- LaNbO4 (space group Cmc21), (110) surface, 7.6 Å film: DFT (LDA) conduction band minimum below the vacuum level 2.57 eV
- Ba3Sr2Pd (space group Immm, #71): optB88-vdW DOS within ~0.4 eV of EF 0.973 states/eV per atom, GH 7.54 GPa, Young's modulus (Voigt–Reuss–Hill average) 18.88 GPa, Poisson's ratio (Hill) 0.252
- YHf2N3 (space group P-3m1, #164): DFT-r2SCAN DOS within ~0.2 eV of EF 0.239 states/eV per atom
- Sn7Si5 (space group Pm, #6), neutral missing Si atom (site 4 of 5), 24-atom supercell, Si-rich conditions: DFT-r2SCAN (remark: doubtful) defect formation enthalpy ΔHf 1.76 eV
- ZnHgS2 (space group Pmc21, #26): DFT-r2SCAN ρ 6.067 g/cm³, mean nearest-neighbour distance 2.392 Å, average distance d_avg from Zn to the 4 nearest atoms 2.344 Å, average distance d_avg from Hg to the 4 nearest atoms 2.561 Å
- Cd2Hg2Se3Te (space group P1): DFT-r2SCAN cell length a 4.433 Å, unit-cell edge length b 7.660 Å, lattice parameter c 7.662 Å
- Gd2O3, film, in (0001) orientation,, ~12 Å thick, outermost O replaced by Se: LAK theoretical band gap Eg 1.42 eV
- YCuAl2 (space group C2/m, #12), neutral missing Y atom (20-fold site), pure-element reservoirs, 36-atom supercell: DFT-HSE06 (remark: doubtful: it includes the strain energy of another functional's geometry) defect formation enthalpy ΔHf 3.90 eV
- Ge5Si2C (space group Cmm2, #35), neutral Ge-on-C antisite, 32 atoms per supercell: DFT-r2SCAN DOS within ~0.4 eV of EF 0.035 states/eV per atom
- LaYS3 (space group P21/m, #11), (110) facet, 10.6 Å thick layer: DFT-HSE06 theoretical minimum vertical band gap 2.404 eV
- MgZr2Mo (space group P4/mmm): DFT-HSE06 DOS within ~0.2 eV of EF 0.729 states/eV per atom, average Fermi velocity 3.872 10⁵ m/s
- chalcopyrite CuGaSe2 (space group I-42d): r2SCAN0 theoretical widest gap in the density of states around EF 2.244 eV, theoretical energy gap between occupied and unoccupied states 2.244 eV [measured: band gap 1.66 eV (chalcopyrite)]
- Ti2Co3Al (space group Cmmm, #65), (100) facet, 8.2 Å thick layer: PET-OMat-S (machine-learned potential) E_surf 1.88 J/m²
- Y3SnTe2 (space group C2/m, #12), Bi at the Y position (site 2 of 2), substitution level 1/15: DFT (LDA) DOS within ~0.4 eV of EF 0.354 states/eV per atom
- BaTiO3 (space group P21/m), (001) surface, 18.9 Å film: HISS theoretical band gap Eg 5.91 eV [measured: bulk BaTiO3 (phase not stated): band gap 3.41 eV (polycrystal, thermal gap extrapolated to 0 K from high-temperature redox enthalpies, high-temperature equilibrium conductivity)]
- D88 Ti5Si3, Bi at the Si position, substitution level 1/18: MACE-MPA-0 (machine-learned potential) ΔE_sub 2.31 eV
- CoNi3Ge2Si2 (space group Amm2), neutral Si vacancy (10-fold site), 32-atom cell, from the pure elements: DFT-r2SCAN defect formation enthalpy ΔHf 2.12 eV
- Sr3Zr2RuO9 (space group P4/mmm), Ca substituting for Sr (site 1 of 2), 1 in 6: DFT-PBEsol ΔE_sub 0.63 eV
- HgZn4STe4 (space group Imm2, #44), (100) facet, 4.3 Å thick layer: DFT-HSE06 mean nearest-neighbour distance 2.483 Å, distance between the top and bottom atomic planes of the slab 3.290 Å, minimum interatomic distance 2.290 Å
- As2O3, Ge at the As position (site 2 of 2) in a sheet, substitution level 1/8: HLE17 (remark: doubtful) conduction band minimum below the vacuum level 5.61 eV
- La4SnSbSe2 (space group P2/m), neutral Sn vacancy, 32-atom cell, from the pure elements: MACE-MPA-0 (machine-learned potential) defect formation enthalpy ΔHf 2.16 eV
- Mg9Zr3Zn2Cu22 (space group P31m), middle pair: DFT-r2SCAN cell length a 8.605 Å, lattice parameter c 8.027 Å, shortest Zn···Zn pair distance d_min 3.998 Å
- Sr2Cu (space group I4/mmm, #139), (101) facet, 11.0 Å thick layer: DFT-HSE06 DOS within ~0.2 eV of EF 0.710 states/eV per atom
- Na3Ca2TaO6 (space group Fddd, #70), (001) facet, 9.8 Å thick layer: optB88-vdW (remark: doubtful: it includes the strain energy of another functional's geometry) E_surf 1.25 J/m²
- InGaAl3Sb5 (space group R3m), (11-20) surface, 8.8 Å film: DFT-r2SCAN E_surf 0.55 J/m²
- YHfNi (space group P4/nmm, #129), (101) facet, 14.6 Å thick layer: DFT-r2SCAN DOS within ~0.2 eV of EF 0.912 states/eV per atom
- TiVC2 (space group P63/mmc), (11-20) surface, 7.4 Å film: DFT-r2SCAN (remark: doubtful: the cells may be in different spin or electronic states, so their differences needn't come from the stated change) vacuum work function 4.05 eV
- LaY5Al4 (space group P4/mmm, #123), (110) facet, 10.0 Å thick layer: r2SCAN+rVV10 vacuum work function 3.33 eV
- TaMo3Ge4Si4 (space group Pm, #6): DFT-r2SCAN DOS within ~0.4 eV of EF 0.203 states/eV per atom
- Ba3Ga4Si2 (space group C2/m): DFT-r2SCAN cell length a 12.69 Å, unit-cell edge length b 4.308 Å, lattice parameter c 9.044 Å, ρ 5.018 g/cm³, mean nearest-neighbour distance 2.833 Å, lattice parameter β (conventional cell) 91.25 degrees
- La2MnAuN (space group P4/mmm): DFT-PBEsol bulk modulus K 106 GPa
- LaNi4Si (space group Cmmm, #65), neutral missing La atom, 36 atoms per supercell: r2SCAN+SOC DOS within ~0.4 eV of EF 0.630 states/eV per atom